First-principles data

Crystal & Case & Theory & Remark & Result \\
\hline
interstitial H near the a-HfO$_{2}$/a-InGaZnO$_{4}$ interface & amorphous HfO$_{2}$ layer, 3.7 Å away from interface 2, bonded to 1 oxygen when the charge is +1 and to 2 hafnium when it is -1 & HSE & one site in one model; one charge is only metastable; its depth differs with its charge; this method missed its lab check & +1/-1 trap level above the valence band edge of amorphous InGaZnO$_{4}$ 3.83 eV; thermodynamic transition level (+1/-1), energy below the conduction band minimum of amorphous InGaZnO$_{4}$ -1.21 eV; +1/-1 trap level above the valence band edge of amorphous HfO$_{2}$ 3.40 eV; thermodynamic transition level (+1/-1), energy below the conduction band minimum of amorphous HfO$_{2}$ 2.15 eV \\
nitrogen substituting for oxygen near the interface of amorphous SiO$_{2}$ on amorphous InGaZnO$_{4}$, model 2 & 1.5 Å deep in a-InGaZnO$_{4}$, measured from interface 1 & TASK & one site in one model; a metastable level in HSE06; the glass itself may hold the carrier; the same calculation in HSE06 missed its lab check & +2/+1 trap level above the valence band edge of amorphous InGaZnO$_{4}$ 0.15 eV \\